DFT results

[GGA-PBEsol] cubic BaNbO3, aluminum substituting for niobium, 1 out of 7: mean density of states in a window of roughly ±0.4 eV centred on E_F = 0.214 states/eV per atom
[GGA-PBEsol] CuSn2 (Pnma), (001) surface, 11.7 Å film (remark: doubtful): mean density of states in a window of roughly ±0.2 eV centred on E_F = 0.478 states/eV per atom
[GFN1-xTB (tight binding)] ordered Ge0.25Si0.75 (Pm), antimony substituting for germanium (next to 3 Ge and 1 Si), 1 out of 8: calculated HOMO-LUMO gap = 0.000 eV
[HSE] CdZn7S7Se (P3m1), P substituting for Se, 1 in 4 (remark: doubtful): calculated largest energy gap near the Fermi level = 1.442 eV, cell spin magnetic moment = 0.000 μ_B, maximum spin magnetic moment on a single atom = 0.000 μ_B